Relaxed structures from a DFT study of these cases:
- an O vacancy with added H near the interface of amorphous SiO2 on amorphous InGaZnO4 (model 2)
- an O vacancy near the interface of amorphous SiO2 on amorphous InGaZnO4 (model 2)

They can include metastable forms and reference structures, such as a clean host or a free molecule. Learned potentials proposed many of the starting structures, and made any amorphous part.

A periodic cell (Ga20In20O149Si35Zn20, charge -1, net moment 1 μB), relaxed in r2SCAN:
244
Lattice="11 0 0 0 11 0 0 0 26.7144" pbc="T T T"
O 4.786 3.095 0.039
In 8.382 5.891 0.137
In 10.973 8.967 0.06
Zn 9.022 1.139 0.229
O 7.02 1.465 0.16
O 3.364 9.04 0.15
O 7.228 4.004 0.523
Zn 10.62 3.573 0.678
O 6.686 7.039 0.752
O 6.704 9.601 1.039
O 9.742 10.505 0.968
Ga 2.491 10.538 1.107
O 9.66 7.72 1.231
Zn 2.588 7.545 1.256
Zn 6.008 0.416 1.407
O 3.931 6.284 1.737
O 4.184 0.028 1.813
O 9.478 2.38 1.813
Zn 2.259 2.566 1.776
O 1.359 9.179 1.809
O 0.942 4.091 2.06
O 9.03 5.302 2.116
O 1.564 0.845 2.176
In 8.465 9.192 2.247
Zn 10.657 6.513 2.372
Zn 10.513 0.713 2.461
In 7.834 3.423 2.574
In 5.701 6.684 2.607
O 3.511 3.341 2.937
O 1.44 6.833 2.934
O 6.51 1.859 3.186
In 2.813 5.253 3.218
O 7.456 7.621 3.481
Ga 4.478 10.23 3.472
O 8.88 10.788 3.525
O 6.694 5.037 3.64
Ga 1.558 8.58 3.648
O 3.456 8.735 3.731
O 6.282 10.166 3.794
In 0.014 3.611 3.858
Ga 8.449 5.948 3.87
Zn 4.751 2.364 3.999
Zn 1.857 0.815 4.289
O 0.105 1.626 4.27
Ga 7.297 0.634 4.431
O 9.067 4.046 4.416
O 4.405 6.253 4.443
O 10.039 6.703 4.428
O 3.798 0.614 4.497
O 0.845 10.001 4.63
O 1.527 4.633 5.097
Zn 6.841 8.66 5.133
Zn 10.027 0.078 5.156
Ga 5.687 5.127 5.341
Ga 3.666 7.704 5.476
O 8.57 1.344 5.617
O 4.537 3.607 5.579
O 1.742 7.77 5.555
O 4.982 8.997 5.986
Ga 2.74 3.594 6.146
In 0.215 6.315 6.137
O 6.621 6.72 6.138
O 8.268 9.564 6.112
O 6.13 0.962 6.207
O 2.32 1.779 6.297
In 8.992 3.232 6.428
O 6.991 4.213 6.43
In 4.253 0.065 6.512
Ga 1.036 9.467 6.477
O 10.928 10.96 6.947
O 3.94 6.653 7.045
O 9.511 5.294 7.146
Zn 7.818 0.37 7.279
Zn 6.106 2.666 7.272
Ga 7.694 5.78 7.347
O 2.638 9.875 7.27
Ga 0.852 1.464 7.435
O 10.851 3.001 7.427
Zn 5.528 7.731 7.505
O 10.829 8.299 7.459
Ga 9.011 8.822 7.589
O 2.794 4.086 7.909
O 8.019 2.24 8.131
O 1.045 6.075 8.2
Ga 2.948 5.923 8.381
O 8.164 7.393 8.389
O 4.397 0.598 8.583
Zn 10.972 4.489 8.673
O 8.346 10.119 8.792
Zn 3.319 2.476 8.882
O 5.387 3.033 9.019
O 1.636 1.417 9.107
O 7.177 5.215 9.098
O 5.387 8.71 9.079
Ga 0.649 7.793 9.233
In 3.508 9.692 9.171
O 2.562 7.718 9.562
Ga 8.591 2.677 9.806
O 4.155 5.724 9.823
Ga 8.705 6.148 9.831
Ga 5.635 4.612 9.939
O 0.512 9.557 10.034
Zn 9.841 10.547 9.992
O 9.943 1.482 10.202
O 9.485 4.358 10.165
O 10.318 7.05 10.251
In 7.034 8.919 10.294
In 5.252 1.292 10.432
Ga 0.676 1.979 10.55
O 3.677 2.614 10.864
O 1.039 3.794 10.863
O 7.347 2.133 11.095
Ga 3.704 7.074 11.126
O 3.503 10.59 11.06
O 7.888 7.098 11.206
O 6.111 10.591 11.339
O 8.756 9.713 11.516
Ga 2.74 3.902 11.672
In 1.576 10.111 11.745
O 5.883 4.719 11.781
Zn 10.578 4.647 11.93
O 5.31 7.832 11.881
O 0.915 1.091 12.13
O 2.986 5.68 12.243
In 9.677 7.927 12.253
O 2.719 8.267 12.284
In 7.699 0.391 12.4
Zn 6.911 3.355 12.659
In 4.429 9.636 12.744
In 6.707 6.391 12.785
O 10.791 6.275 12.866
Zn 1.482 7.025 13.154
O 0.317 9.058 13.316
O 6.263 1.777 13.499
O 2.628 3.415 13.455
O 8.093 4.673 13.533
O 10.355 3.381 13.612
O 2.453 10.505 13.811
O 8.966 0.641 13.912
In 1.022 2.074 13.937
O 8.202 7.549 13.867
In 3.524 5.087 14.249
O 5.591 10.43 14.235
O 5.332 6.228 14.445
Si 1.158 9.85 14.493
Si 9.187 4.023 14.565
Si 5.666 0.948 14.765
O 0.195 0.062 15.035
O 2.208 6.496 15.062
O 4.228 1.568 15.209
Si 9.555 10.937 15.199
Si 8.218 8.064 15.398
O 9.064 9.426 15.43
O 8.323 2.99 15.479
O 4.059 8.241 15.63
O 9.892 4.962 15.703
Si 5.345 7.261 15.73
O 1.734 2.458 15.79
O 6.651 8.167 15.836
O 1.466 8.904 15.761
Si 2.551 7.753 16.038
O 6.628 1.096 16.081
Si 3.273 2.442 16.147
O 3.964 4.024 16.162
O 9.218 0.751 16.55
Si 8.005 1.815 16.538
O 8.867 7.143 16.547
O 5.149 6.266 16.995
Si 9.49 5.751 17.052
Si 4.729 4.777 17.442
O 2.568 7.461 17.614
O 3.392 2.009 17.692
O 6.018 3.952 17.863
O 8.416 4.977 17.99
O 10.757 6.061 18.013
O 7.967 2.369 18.057
O 1.038 0.772 18.343
Si 7.469 3.809 18.572
O 3.729 4.838 18.685
Si 2.256 1.775 18.804
O 10.38 9.624 18.882
Si 2.596 7.888 19.169
O 1.577 3.147 19.304
O 2.942 9.447 19.384
Si 0.087 10.998 19.401
Si 10.929 6.438 19.588
O 1.187 7.425 19.789
Si 9.309 8.895 19.936
O 3.097 1.044 19.987
O 9.917 0.954 20.02
O 3.723 7.085 19.987
O 9.662 7.309 20.12
O 7.377 3.862 20.185
Si 3.868 5.495 20.169
O 0.153 5.065 20.429
Si 2.667 10.58 20.52
Si 1.347 3.988 20.669
O 1.055 10.617 20.68
O 5.32 5.312 20.782
O 2.703 4.804 21.045
O 9.473 9.761 21.333
Si 6.524 4.472 21.433
Si 9.373 0.403 21.457
O 7.814 0.708 21.767
O 1.048 2.917 21.827
O 3.454 10.302 21.873
O 5.813 3.29 22.29
O 7.409 5.46 22.322
O 10.247 1.115 22.608
O 5.905 10.155 22.845
Si 0.299 2.237 23.084
Si 4.387 10.666 23.129
Si 7.177 0.136 23.168
O 8.234 7.824 23.326
O 4.534 1.26 23.407
O 9.732 5.785 23.503
Si 8.164 6.206 23.558
Si 5.207 2.717 23.665
O 10.576 3.411 23.903
O 8.338 10.361 23.986
O 1.338 1.5 24.092
O 3.938 3.539 24.295
O 1.152 5.535 24.373
Si 8.822 8.865 24.433
O 3.714 9.924 24.383
Si 10.647 4.918 24.482
O 6.405 2.865 24.767
O 3.18 7.316 24.83
O 10.372 8.838 24.808
O 7.54 5.815 24.967
Si 3.894 8.676 25.396
Si 2.095 6.269 25.469
O 5.495 8.463 25.517
Si 1.181 1.38 25.707
O 8.061 8.517 25.839
Si 3.505 3.569 25.854
O 10.149 4.906 26.044
O 10.757 1.922 26.233
O 2.909 5.021 26.18
O 1.514 10.902 26.246
O 2.345 2.461 26.32
Si 6.389 2.911 26.396
O 1.245 7.076 26.581
Si 6.655 8.431 26.618
